Computed values

crystal	symmetry	method	net magnetic moment μ [μ_B/atom]
Rh5S8Zn	F-43m	r2SCAN	0.21
BaBr4Fe	I4_122	r2SCAN+U+rVV10	0.00
K4Pa3Te8U	R-3m	r2SCAN+rVV10	0.00
AlS6Sr2U	P2_1/c	r2SCAN	0.00
HPuSe	P-6m2	r2SCAN	1.67
Al2AsLa5	I4/mcm	r2SCAN	0.03
CoCuHf2	P2_1/m	r2SCAN	0.00
Np(BF4)3	P63/m	r2SCAN	0.00
C32H28Co3N6O10	P-1	r2SCAN+rVV10	0.04
AsCrSe	P2_13	r2SCAN	1.00
CrLi2S4V	C2/m	r2SCAN	0.00
Cs3Te6ThU2	C2/m	r2SCAN+rVV10	0.56
Y6PdTe2	P-62m	r2SCAN+rVV10	0.09
Ti4WIn3	P4/mmm	r2SCAN	0.00
AsCr2Ni9	P-1	r2SCAN	0.00
MnS6TiZr2	R3	r2SCAN	0.30
CoPd7	I4/mmm	r2SCAN	0.55
Cu2GdO4Sc	P-3m1	r2SCAN	0.00
GdNi4Y3	Pm	r2SCAN	0.93
EuYbPd2Pb4	Amm2	r2SCAN	0.00
Co2CuY6	Immm	r2SCAN	0.00
MnPt5Sc4	P4/mmm	r2SCAN	0.48
CsAgCuCl4	P21/m	r2SCAN+U+rVV10	0.00
F6KPbPd	Imma	r2SCAN	0.00
GeNi4Pt2	P1	r2SCAN	0.35
FeO11P4	P2_1/c	r2SCAN+U	0.00
Ti5Sn2	C2/m	r2SCAN	0.00
CuLi4Pu3S8	R-3m	r2SCAN	0.81
BaMnO5Sr2	I4/mcm	r2SCAN+U	0.00
In3Ti5	Cmmm	r2SCAN	0.71
Cu2ZnAlS4	I-42m	r2SCAN	0.00
AlVZr2	P4/mmm	r2SCAN	0.47